Task: estimate the HSE06 result for a neutral Sn_Se center (next to 3 Ca, 1 Mn and 2 Sn) in Ca2MnSnSe4 (calcium manganese tin selenide) (P2/m) (32 atoms per supercell) (remark: doubtful: the run may have ended in a false, metastable or unconverged electronic or spin state).
Answer: calculated max. energy gap near EF 0.697 eV, calculated energy of the lowest unoccupied state relative to the highest occupied state 0.497 eV and total magnetic moment per cell 18 Bohr magnetons

Q: What does r2SCAN+D3(BJ)-ATM give for a neutral V_Cu center in BaCuBiTe3 (barium copper bismuth telluride) (P-1) (36 atoms per supercell)?
A: The calculated max. energy gap near EF is 0.906 eV and the calculated energy of the lowest unoccupied state relative to the highest occupied state is 0.000 eV.

Task: estimate the LDA result for a neutral Ga-on-Sb antisite (site 3 of 8) in GaAl7Sb8 (Cm) (32-atom cell).
Answer: calculated max. energy gap near EF 0.684 eV and calculated energy of the lowest unoccupied state relative to the highest occupied state 0.000 eV

Task: estimate the PBEsol result for RbVN2 (rubidium vanadium nitride) (Fd-3m).
Answer: calculated max. energy gap near EF 0.571 eV and calculated energy of the lowest unoccupied state relative to the highest occupied state 0.571 eV